Simulation summary

At the r2SCAN+rVV10//rev-vdW-DF2 level, the cleavage of AlH(CH3)I* into AlH(CH3)* and I* on Al/Cu-terminated η2-CuAl(001) (setting with b shortest and a longest) (remark: this method puts whole depositions too far uphill) shows a reaction energy at infinite separation of the adsorbed species of 0.04 eV. According to rev-vdW-DF2, the reaction AlBrI3* → AlI3* + Br* on Al-terminated D023-ZrAl3(110) (remark: this method puts whole depositions too far uphill) has a reaction energy at infinite separation of the adsorbed species of -1.21 eV. At the r2SCAN+rVV10 level, the etch step (*Ge)(*GeH)2GeH + F2(g) → (*Ge)(*GeH)2GeF + HF(g) (F2 replacing H) on Ge(110) with a single hydrogen atom chemisorbed on each first-layer germanium atom (lateral cell size: 1.36 nm²) (remark: not checked against measurements) shows an energy of the separated products relative to the separated reactants of -6.06 eV. According to rev-vdW-DF2, the bond scission of adsorbed CH2CH(CH)O that gives CHCH(CH)O* and H* on iridium (100) (remark: not checked against measurements) has a reaction energy at infinite separation of the adsorbed species of -0.05 eV. According to rev-vdW-DF2//r2SCAN+rVV10, the etch step *WF5 + *F → WF6(g) (the W is an adatom, and takes F from the terrace) on W(110) with 0.9×10¹⁴ F/cm² on its terrace (in-plane supercell area: 1.13 nm2) (remark: not checked against measurements; the initial surface has a lower form) has an overall reaction energy to the desorbed products of 3.03 eV and a ΔE_rxn (to adsorbed products) of 1.45 eV. At the HSE06-D3(BJ)//r2SCAN+rVV10 level, the etch step (*N)2(*NH)Si(NH2) + HCl(g) → (*N)2(*NH)SiCl + NH3(g) (HCl replacing NH2) on a-Si3N4 with 4.3 NH2/nm² and 4.3 NH/nm² (reaction site: Si, initial bonds to N: 1.71, 1.71, 1.81 and 1.85 Å, bond broken: 1.71 Å, cell area: 1.16 nm²) (remark: not checked against measurements; its edge-sharing tetrahedra may be unusually reactive; one patch of a glass that a learned potential made; one site of one small amorphous model; the surface is metastable, as it has a lower form) shows an energy of the separated products relative to the separated reactants of -0.33 eV, a reaction energy before product desorption (relative to isolated reactants) of -0.88 eV and a desorption energy of the gas-phase product of 0.55 eV. At the rev-vdW-DF2 level, AlH(CH3)Cl* dissociation to AlHCl* + CH3* on NiAl(100)-Al (remark: this method puts whole depositions too far uphill) shows a reaction energy at infinite separation of the adsorbed species of -0.16 eV. According to rev-vdW-DF2, the SiH3SiHSiH3* → SiH3SiH* + SiH3* step on the ScSi(010) slab with Sc and Si in its terminating layer (bulk axis order c < a < b) (remark: not checked against measurements) has a reaction energy at infinite separation of the adsorbed species of -0.57 eV. At the r2SCAN+rVV10//rev-vdW-DF2 level, the reaction Ni(cyclo[CCHCHCHCH])(CH2CHCH2)* → Ni(CH2CHCH2)* + cyclo[CCHCHCHCH]* on Ni/Si-terminated NiSi(010) (axes b < a < c) (remark: this method puts whole depositions too far uphill; an adsorbate's ring lies on the surface, and has nearly left its metal) shows a reaction energy at infinite separation of the adsorbed species of -0.87 eV. According to r2SCAN+rVV10, the reaction H(g) + H* → H2(g) (abstraction by a radical) at a surface Si atom on 2 × 1 H-covered (001) surface of cubic 3C-SiC (1.52 nm² simulation cell) (remark: not checked against measurements) has an overall reaction energy, from separated reactants to separated products of -0.94 eV, an energy of the adsorbed products relative to the separated reactants, before desorption of -0.97 eV and a product desorption energy of 0.03 eV. According to rev-vdW-DF2, the reaction CH3CCCHCCHCH* → CHCHCCHC* + CH3C* on Co/Si-terminated CoSi2(110) (remark: not checked against measurements) has a reaction energy at infinite separation of the adsorbed species of 0.03 eV. According to optB88-vdW//rev-vdW-DF2, the AlHCl* → AlH* + Cl* step on a θ-CuAl2(101) slab with mixed Al/Cu termination (remark: this method puts whole depositions too far uphill) has a reaction energy at infinite separation of the adsorbed species of 0.17 eV. At the rev-vdW-DF2//r2SCAN+rVV10 level, the etch step *OH + *OH → *O + H2O(g) (H2O forming from OH and a neighbouring OH; once the site has reacted with 2 HF) on bare α-Al2O3(1-102) (1.22 nm² cell) (remark: not checked against measurements; the initial surface may have a lower form; the product is barely a minimum) shows a ΔE_rxn to the adsorbed (pre-desorption) products of 1.53 eV. According to r2SCAN on r2SCAN+rVV10 geometries, the reaction Ge-Se + NH3 → Ge-NH2 + H-Se of one molecule with one Ge-Se bond in vitreous GeSe2 (averaged over 3 representative bonds) (remark: the same calculation in r2SCAN+rVV10 missed its lab check on reaction energies; a learned potential made the glass) has an energy change on reaction, starting from the free gas and the gas-free glass (negative when favoured) of 1.06 eV. According to rev-vdW-DF2, the surface reaction SiH3Cl* → SiH2Cl* + H* on silicon-terminated tetragonal MoSi2(112) precovered with 4.0 N(CH3)2/nm² (periodic surface cell of 1.24 square nanometres) (remark: not checked against measurements) has a reaction energy at infinite separation of the adsorbed species of -0.49 eV. At the RPBE//rev-vdW-DF2 level, the reaction RhO(chd)* → Rh(chd)* + O* on Rh(100) (chd: 1,3-cyclohexadiene) (remark: this method puts whole depositions too far uphill) shows a reaction energy at infinite separation of the adsorbed species of -0.11 eV.